Formula & System & Functional & Result \\
\hline
clean AlSb(110) & reaction PH3(g) → PH2* + H* (dissociative adsorption; PH2 goes to the Al atom and H to the Sb atom) at two bonded surface atoms (bare Al and bare Sb), 1.61 nm² cell & r2SCAN+rVV10 & q$_{Bader}$ of the reacting Sb atom at the TS -1.06 e; q$_{Bader}$ of the reacting Al atom at the TS 1.88 e; q$_{Bader}$ of the reacting P atom at the TS 0.60 e; q$_{Bader}$ of the reacting H atom at the TS -0.41 e \\
α-cristobalite SiO2(101) with 4.9 single silanols per nm² & reaction O-Sb(OEt)2* + Te(SiMe3)2 → O-Sb(OEt)(Te(SiMe3))* + SiMe3(OEt) (ligand swap with a co-reactant; following O-H* + Sb(OEt)3 → O-Sb(OEt)2* + EtOH; the grafted Sb is bonded to one O of the surface), 1.63 nm² cell & r2SCAN+rVV10 & q$_{Bader}$ of the reacting Sb atom at the TS 1.87 e; q$_{Bader}$ of the reacting O atom at the TS -1.30 e; q$_{Bader}$ of the reacting Te atom at the TS -0.78 e; q$_{Bader}$ of the reacting Si atom at the TS 2.71 e \\